First-principles data

| Crystal | System | Method | Remark | Result |
|---|---|---|---|---|
| amorphous GeSe2 network | reaction Se-Se + HBr → Se-Br + H-Se of one molecule with one Se-Se bond, at one 2.34 Å bond picked as typical, with the attacked Se bonded to 1 Se and 1 Ge, and the leaving Se to 1 Se and 1 Ge at an angle of 102° to the bond, in the product | r2SCAN+rVV10 | a learned potential made the glass; the attacked bond doesn't fully break | Bader charge of the attacked Se -0.07 e; Bader charge of the leaving Se -0.08 e; Bader charge of the molecule's Br -0.35 e; Bader charge of the transferred H -0.01 e |
| amorphous As2Se3 network | reaction Se-Se + HCl → Se-Cl + H-Se of one molecule with one Se-Se bond, at one 2.36 Å bond picked for a low transition state, with the attacked Se bonded to 1 Se and 1 As, and the leaving Se to 1 Se and 1 As at an angle of 99° to the bond, at the transition state | r2SCAN+rVV10 | a learned potential made the glass; other bonds change too; the highest of 2 saddles; a higher saddle may lie on the way | Bader charge of the attacked Se -0.12 e; Bader charge of the leaving Se 0.03 e; Bader charge of the molecule's Cl -0.66 e; Bader charge of the transferred H 0.01 e |